| Crystal | Case | Functional | Remark | ⁷¹Ga NMR quadrupolar coupling parameter C_Q [MHz] | Asymmetry parameter η of the electric field gradient tensor |
|---|---|---|---|---|---|
| melt-quenched amorphous InGaZnO4 (quench rate 3 K/ps) | Ga atom (bonded to 4 O at 1.85 to 1.89 Å) (the higher in coupling of 2 such), defect-free, quenched sample 5 | DFT (r2SCAN) | such values missed their lab check; a learned potential made the glass | 21.6 | 0.69 |